| formula | symmetry | case | functional | result |
|---|---|---|---|---|
| Ca₆YSe₈ | Fm-3m | neutral selenium vacancy (6-fold site), 30-atom host supercell | r²SCAN+D3(BJ)-ATM | density of states within about 0.4 eV of the Fermi level 0.008 states/eV per atom |
| HfAsP | P4/nmm | - | r2SCAN | density of states within about 0.4 eV of the Fermi level 0.307 states/eV per atom |
| BaFeO₃ | Pm-3m | substitutional cobalt impurity at the iron site, x_Co = 25% | PBEsol | density of states within about 0.4 eV of the Fermi level 0.321 states/eV per atom; spin polarisation near the Fermi level -32.27 %; net spin moment of the cell 12.74 μB; largest spin moment on one atom 2.628 μB |
| WCo | P6₃/mmc | substitutional aluminum impurity at the cobalt site, substituted fraction x = 1/18 | HSE06 | density of states within about 0.4 eV of the Fermi level 0.541 states/eV per atom |